Computed values

* NiAg in R-3m: DFT-PBEsol frequency of the lowest Γ-point optical mode (negative values denote imaginary frequencies) 61.28 cm^-1
* K2AcAlSe4 in P2/m: MACE-MPA-0 (machine-learned potential) frequency of the lowest Γ-point optical mode (negative values denote imaginary frequencies) -89.92 cm^-1